{"formula": "strontium gallium silicide SrGa3Si", "sg": "I4mm, No. 107", "xc": "PBEsol+D3(BJ)", "remark": "doubtful", "near-Fermi-level density of states (DOS, window half-width ≈ 0.2 eV) [states/eV per atom]": 0.228}
{"formula": "yttrium thallium selenide YTlSe2", "sg": "P63/mmc, No. 194", "case": "+2% isotropic strain within the (0001) plane", "xc": "r²SCAN", "a-axis length [Å]": 4.242, "lattice parameter c [Å]": 15.34, "ρ_calc [g/cc]": 6.268, "avg. NN distance rNN [Å]": 3.012, "shortest center-to-vertex distance in the Y coordination polyhedron [Å]": 2.900, "distance from Y to its farthest first-shell neighbor [Å]": 2.900, "measured": "unstrained YTlSe2 (monoclinic): density 6.34 g/cm³ (X-ray)"}
{"formula": "Tl2PtIBr5", "sg": "I4mm", "xc": "GGA-PBEsol", "enthalpy of formation [eV/atom]": -0.68}
{"formula": "Fe-Pt-Mn-Ni compound Fe3Pt6Mn2Ni", "sg": "C2/m, No. 12", "xc": "GGA-PBEsol", "remark": "not the ground state", "magnetic moment per atom [μ_B/atom]": 1.54}
{"formula": "Sn5GeSi3C", "sg": "Cm, No. 8", "case": "under 1 GPa", "xc": "PET-MAD-S 1.6 (machine-learned potential)", "remark": "without LO-TO splitting", "ω_max(Γ) [cm^-1]": 568}
{"formula": "lithium aluminum phosphide Li3AlP2", "sg": "Ibam, No. 72", "xc": "r²SCAN", "softest optical mode frequency at q = 0 (negative if unstable) [cm^-1]": -28.75}
{"formula": "BeCN2", "sg": "I-4m2", "xc": "G0W0+BSE", "binding energy of the first direct exciton [eV]": 1.240, "real part of the complex refractive index at 589 nm with excitonic effects": 1.888}
{"formula": "calcium palladium rhodium phosphide CaPdRhP2", "sg": "I-4m2, No. 119", "xc": "r²SCAN", "electrical resistivity at 300 K [micro-ohm cm]": 29.4}
{"formula": "indium monobismuthide", "sg": "F-43m, No. 216", "xc": "BLYP", "near-Fermi-level density of states (DOS, window half-width ≈ 0.4 eV) [states/eV per atom]": 0.207}
{"formula": "zinc gallium tin arsenide ZnGa2SnAs4", "sg": "I-42m, No. 121", "xc": "PET-OMat-S (machine-learned potential)", "Voigt–Reuss–Hill shear modulus [GPa]": 31.46, "Young's modulus E in the Hill approximation [GPa]": 79.26, "elastic tensor component C11 [GPa]": 82.28, "elastic tensor component C12 [GPa]": 41.75, "elastic tensor component C13 [GPa]": 40.40, "elastic tensor component C33 [GPa]": 84.65}
{"formula": "strontium lutetium silver selenide SrLuAgSe3", "sg": "Cmcm, No. 63", "xc": "GGA-PBEsol", "enthalpy of formation [eV/atom]": -1.48}
{"formula": "Sr4Sb2O", "sg": "I4mm, No. 107", "xc": "HSE", "remark": "doubtful: it includes the strain energy of another functional's geometry", "enthalpy of formation [eV/atom]": -1.70}
{"formula": "ordered GaSe0.5S0.5", "sg": "C2/m, No. 12", "xc": "HSE06+D3", "mean atomic volume [A^3/atom]": 23.7}
{"formula": "indium phosphide In3P2", "sg": "R-3m, No. 166", "case": "in the In3As2 lattice", "xc": "HSE", "softest optical mode frequency at q = 0 (negative if unstable) [cm^-1]": 45.94}
{"formula": "HfCuPtPd", "sg": "Pmmm", "xc": "r²SCAN", "near-Fermi-level density of states (DOS, window half-width ≈ 0.2 eV) [states/eV per atom]": 0.756, "mean magnitude of the group velocity on the Fermi surface [10⁵ m/s]": 3.198, "intraband plasma frequency ωp (isotropic average) [eV]": 4.282, "orientationally averaged ρλ figure of merit [10⁻¹⁶ Ω m²]": 11.53}
{"formula": "W2Ti2S7Se", "sg": "P3m1", "xc": "LDA", "near-Fermi-level density of states (DOS, window half-width ≈ 0.4 eV) [states/eV per atom]": 0.293}